* RhSi (space group Pnma), (102) surface, outer planes as cut: Si/Rh/Si/Rh at depths of 0.0/0.1/0.4/0.9 Å, axes: 5.6 × 3.1 × 6.4 Å: r2SCAN+rVV10//rev-vdW-DF2 (remark: not checked against measurements) surface energy 3.01 J/m²
* ytterbium-doped ZrO₂ in the polar Pca2_1 phase, Yb on 6.25% of cation sites with compensating V_O on 1.56% of O sites, 0 GPa, one Zr₃₀Yb₂O₆₃ quasirandom supercell, spatially uniform +P to −P switching, tetragonal pathway: PBEsol (remark: the same calculation in r2SCAN+rVV10 missed its lab check; real films switch at far lower fields) intrinsic coercive field from the path's steepest slope (forward) 7.6 MV/cm, intrinsic coercive field from the path's steepest slope (backward) 6.7 MV/cm
* MoSi2, step along [3-31] on the (110) surface, C11b structure, unreconstructed, one layer high, from the vicinal (5 4 -3) surface with terraces 10.2 Å wide: PBEsol (remark: the same calculation in r2SCAN+rVV10 missed its lab check) step formation energy per period 1146 meV, step formation energy per length 146.5 meV/Å
* amorphous Al2O3 with 7.2 F per nm², Al atom (bonded to 2 C and Cl, and to F of the surface) of intact adsorbed AlMe2Cl, coverage 0.90 per nm²: HSE06 ΔSCF on r2SCAN+rVV10 geometries (remark: its lab check passed, but had no case like this; one small patch, and a learned potential made the glass; the surface is metastable, as it has a lower form; its calibration, in a metal, may not carry over; a bond of the surface opens) core-level Al 2p3/2 binding energy (from the vacuum level of the adsorbate-free surface, calibrated to one measured line) 80.07 eV
* O vacancy with added H near the amorphous Al₂O₃/amorphous In₃GaZn₂O₈ interface, at a depth of 5.2 Å in amorphous Al₂O₃ from interface 1: r2SCAN (remark: one site in one model; a nearby site is lower; a lower state of another sort isn't counted; a lower structure may be missing; the passivant doesn't stay bonded at the defect; binding against interstitial H probably comes from the glass's unlike sites, not an attraction; includes a wider rearrangement of the stack; not checked against measurements) binding energy (positive if bound) relative to interstitial H 5.8 Å into the amorphous Al2O3 (Fermi level at mid-gap of amorphous In3GaZn2O8) 0.98 eV
* Si(001)-(2×1) surface terminated with hydrogen except at the reaction site, band of the symmetric Si-H stretch of SiH2 bonded to Cl and Sn (one mode per cell) at the reacting site after the step SiH2Cl2(g) → SiH2Cl* + Cl* (at the two atoms of one dimer (bare Si and bare Sn)), cell area 2.4 nm²: r2SCAN+rVV10 (remark: not checked against measurements; this method's intensities are noisy on Si and Ge, and weak ones by twofold or more; the product may have lower forms) infrared intensity (per cell, field normal to the surface) 12 km/mol
* gas-phase reaction Si(CH3)3(NHSi(CH3)3) + C6H5OH → Si(CH3)3(OC6H5) + Si(CH3)3(NH2), second reactant: a molecular model of a phenolic hydroxyl; surface modeled: an oxidised carbon mask, or a resist: transition-state theory with Eckart tunneling on ωB97M-V//ωB97X-D3(BJ) (remark: not checked against measurements; part of the path wasn't followed, so the barrier may be higher) log10 of the rate constant in cm³ molecule⁻¹ s⁻¹ (100 °C, high-pressure limit) -27.7, log10 of the rate constant in cm³ molecule⁻¹ s⁻¹ (200 °C, high-pressure limit) -25.4, log10 of the rate constant in cm³ molecule⁻¹ s⁻¹ (300 °C, high-pressure limit) -23.9, log10 of the rate constant in cm³ molecule⁻¹ s⁻¹ (400 °C, high-pressure limit) -22.8
* vacant Ga site in freestanding monolayer GaSe: rev-vdW-DF2 (remark: such values missed their lab check) transition level above valence band (+1/0) 0.12 eV, transition level below conduction band (+1/0) 1.74 eV, transition level relative to the vacuum level (+1/0) -5.89 eV, transition level above valence band (0/-1) 0.65 eV, transition level below conduction band (0/-1) 1.21 eV, transition level relative to the vacuum level (0/-1) -5.36 eV
* dissociation of RhI(CO)₂⁻ into Rh(CO)₂⁻ and I in the gas phase: ωB97M-V//ωB97X-D3(BJ) (remark: not checked against measurements) dissociation energy at 0 K 3.08 eV
* elementary step acac* + N₂H₄* -> Hacac* + NH₂NH* on the Cu(111) surface, Hacac: acetylacetone (enol), acac: acetylacetonate: harmonic transition-state theory on r2SCAN+rVV10//rev-vdW-DF2 (remark: the same calculation in rev-vdW-DF2 missed its lab check on barriers; a lower minimum lies just before the saddle) log10 of the forward rate constant in s⁻¹ (200 °C, per site at unit coverages) 6.4, log10 of the forward rate constant in s⁻¹ (300 °C, per site at unit coverages) 7.4, log10 of the forward rate constant in s⁻¹ (400 °C, per site at unit coverages) 8.0
* isolated neutral N–Te atom pair, lowest-energy electronic solution found, vs. two non-interacting atoms: scalar-relativistic CCSD(T) (remark: not checked against measurements) interaction energy (0.45 Å apart) 1036.2 eV, interaction energy (0.5 Å apart) 769.6 eV, interaction energy (0.6 Å apart) 437.4 eV, interaction energy (0.7 Å apart) 261.0 eV, interaction energy (0.8 Å apart) 163.2 eV, interaction energy (0.9 Å apart) 105.0 eV
* reaction GeCl₃(NH₂)(g) + e⁻ → GeCl₃(g) + NH₂⁺(g) + 2e⁻: PBE0-D3(BJ)//ωB97X-D3(BJ) (remark: not checked against measurements) thermochemical threshold energy at 0 K 14.51 eV